Q: What does PBEsol give for zirconium silicate (space group I41/amd) (under 10 GPa pressure)?
A: The dilatation ΔV/V is -4.052 %.

Task: estimate the PBEsol result for ordered ZnSe0.5Te0.5 (space group P-4m2) (under 2 GPa pressure).
Answer: dilatation ΔV/V -3.207 %

Task: estimate the r²SCAN result for CaZn2Sb2 (space group P-3m1) (under 6 GPa pressure).
Answer: dilatation ΔV/V -9.221 %

Task: estimate the PBEsol result for rhombohedral aluminum carbide (under 12 GPa pressure).
Answer: dilatation ΔV/V -6.210 %